Simulation summary

Within r2SCAN meta-GGA, monoclinic LaAlPAs in #8 is found to have a ΔEf of -1.00 eV per atom.

trigonal Sc₂C in #164 was studied in MS2 (remark: doubtful: it includes the strain energy of another functional's geometry), where its ΔEf equals -0.49 eV per atom.